Calculated properties

* SiWZr (P-62m, #189): DFT-PBEsol ΔHf -0.6 eV atom⁻¹